Calculated properties

[B2GP-PLYP-D3(BJ)//ωB97X-D3(BJ)] gas-phase dissociative ionization e⁻ + GeH(NMe2)2 → Ge(NMe2)2⁺ + H + 2 e⁻ (remark: not checked against measurements): minimum energy thermochemically required for the reaction at 0 K = 8.56 eV